{"compound": "Co2V2O7", "space_group": "P21/c", "method": "r²SCAN+U", "largest atomic magnetic moment [Bohr magnetons]": 2.59, "saturation magnetization [T]": 0.00, "energetic preference for ferromagnetism over the lowest-lying alternative ordering [meV per magnetic atom]": -3}